Simulation summary

HSE06-D3(BJ) on r2SCAN+rVV10 geometries predicts that ZrSSe/ZrS2 heterobilayer (top/bottom) in AbC/CaB stacking, upper layer S-Zr-Se bottom to top (sites lettered from the bottom, anions in capitals, strained to a common lattice) (remark: not checked against measurements; sensitive to the layer spacing, which this method didn't relax) has an energy relative to AbC AbC stacking of 116.49 meV per unit cell.

r2SCAN+rVV10 gives a parallel bilayer of CdI2 with its upper layer shifted 5/6 of the cell's long diagonal from AbC CaB stacking (sites lettered from the bottom, anions in capitals, AbC AbC is at 1/3) (remark: not checked against measurements) an energy relative to AbC AbC stacking of 46.63 meV per unit cell and an interlayer spacing between the facing atomic planes of 3.921 Å.

r2SCAN+rVV10 gives a parallel bilayer of CdI2-type ZnBr2 on SnS2 with its upper layer shifted 5/6 of the cell's long diagonal from AbC CaB stacking (sites lettered from the bottom, anions in capitals, strained to a common lattice, AbC AbC is at 1/3) (remark: not checked against measurements) an energy relative to AbC AbC stacking of 38.56 meV per unit cell, an interlayer spacing between the facing atomic planes of 3.563 Å and an electrostatic potential step (vacuum above minus below) of 41.5 mV.

LDA predicts that a parallel bilayer of CdI2-type ZnBr2 on ZrSe2 midway between AbC AbC and AbC BcA stacking (sites lettered from the bottom, anions in capitals, strained to a common lattice) (remark: not checked against measurements; rough, as the gap is nearly or fully closed) has an energy relative to AbC AbC stacking of 21.54 meV per unit cell, an interlayer spacing between the facing atomic planes of 3.140 Å and an electrostatic potential step (vacuum above minus below) of 137.2 mV.

optB86b-vdW predicts that a stack of two identically oriented GeI2 monolayers in the AbC BcA arrangement (sites lettered from the bottom, anions in capitals) (remark: not checked against measurements; sensitive to the choice of valence shells) has an energy relative to AbC AbC stacking of 4.52 meV per unit cell and an interlayer spacing between the facing atomic planes of 3.408 Å.

r2SCAN+rVV10 gives a bilayer of SnSSe (S-Sn-Se from the bottom) on SnSe2 with its upper layer shifted 5/6 of the cell's long diagonal from AbC CaB stacking (sites lettered from the bottom, anions in capitals, strained to a common lattice, AbC AbC is at 1/3) (remark: not checked against measurements) an energy relative to AbC AbC stacking of 58.72 meV per unit cell, an interlayer spacing between the facing atomic planes of 3.542 Å and an electrostatic potential step (vacuum above minus below) of 294.5 mV.

r2SCAN+rVV10 predicts that bilayer PbBr2 of CdI2 type with parallel layers in AbC/BcA stacking (sites lettered from the bottom, anions in capitals) (remark: not checked against measurements) has an energy relative to AbC AbC stacking of -4.05 meV per unit cell.

r2SCAN+rVV10 predicts that a bilayer of HfSSe (S-Hf-Se from the bottom) in AbC BcA stacking (sites lettered from the bottom, anions in capitals) (remark: not checked against measurements) has an energy relative to AbC AbC stacking of 20.70 meV per unit cell, an electrostatic potential step (vacuum above minus below) of -122.8 mV and an electron transfer from the lower layer to the upper of 0.53 ×10¹² cm⁻².

r2SCAN+rVV10 gives a parallel bilayer of MgCl2 on PtSe2 with its upper layer shifted 7/12 of the cell's long diagonal from AbC CaB stacking (sites lettered from the bottom, anions in capitals, strained to a common lattice, AbC AbC is at 1/3) (remark: not checked against measurements) an energy relative to AbC AbC stacking of 3.48 meV per unit cell, an interlayer spacing between the facing atomic planes of 3.267 Å and an electrostatic potential step (vacuum above minus below) of 134.3 mV.

r2SCAN+rVV10 predicts that the ZrSSe/PtSe2 heterobilayer, ZrSSe top layer (Se-Zr-S from below) offset by 5/12 of the cell's long diagonal from AbC CaB stacking (sites lettered from the bottom, anions in capitals, strained to a common lattice, AbC AbC is at 1/3) (remark: not checked against measurements) has an energy relative to AbC AbC stacking of 14.92 meV per unit cell, an interlayer spacing between the facing atomic planes of 3.104 Å and an electrostatic potential step (vacuum above minus below) of 19.4 mV.

r2SCAN+rVV10 predicts that a parallel bilayer of CdI2-type ZnBr2 on SnSe2 in AbC CaB stacking (sites lettered from the bottom, anions in capitals, strained to a common lattice) (remark: not checked against measurements) has an energy relative to AbC AbC stacking of 62.02 meV per unit cell, an interlayer spacing between the facing atomic planes of 3.886 Å and an electrostatic potential step (vacuum above minus below) of 43.4 mV.

LDA gives a bilayer of BiTeBr (Br-Bi-Te from the bottom) on BiTeBr (Te-Bi-Br from the bottom) midway between AbC AbC and AbC BcA stacking (sites lettered from the bottom, anions in capitals) (remark: not checked against measurements) an energy relative to AbC AbC stacking of 20.45 meV per unit cell and an interlayer spacing between the facing atomic planes of 2.947 Å.

LDA gives PtSSe/PtSe2 heterobilayer (top/bottom) in AbC/CaB stacking, upper layer S-Pt-Se bottom to top (sites lettered from the bottom, anions in capitals, strained to a common lattice) (remark: not checked against measurements) an energy relative to AbC AbC stacking of 205.19 meV per unit cell, an interlayer spacing between the facing atomic planes of 3.562 Å and an electrostatic potential step (vacuum above minus below) of 549.7 mV.

HSE06-D3(BJ) on r2SCAN+rVV10 geometries predicts that the AbC BcA-stacked PtSSe/ZrS2 heterobilayer with PtSSe on top, ordered Se-Pt-S from the bottom (sites lettered from the bottom, anions in capitals, strained to a common lattice) (remark: not checked against measurements; sensitive to the layer spacing, which this method didn't relax) has an energy relative to AbC AbC stacking of 33.63 meV per unit cell.

r2SCAN+rVV10 gives a parallel bilayer of CdCl2 on HfSe2 midway between AbC AbC and AbC BcA stacking (sites lettered from the bottom, anions in capitals, strained to a common lattice) (remark: not checked against measurements) an energy relative to AbC AbC stacking of 16.03 meV per unit cell, an interlayer spacing between the facing atomic planes of 3.224 Å and an electrostatic potential step (vacuum above minus below) of 49.2 mV.

r2SCAN+rVV10 gives the HfSSe/SnS2 heterobilayer, HfSSe top layer (S-Hf-Se from below) offset by 5/6 of the cell's long diagonal from AbC CaB stacking (sites lettered from the bottom, anions in capitals, strained to a common lattice, AbC AbC is at 1/3) (remark: not checked against measurements) an energy relative to AbC AbC stacking of 49.30 meV per unit cell, an interlayer spacing between the facing atomic planes of 3.427 Å and an electrostatic potential step (vacuum above minus below) of -74.5 mV.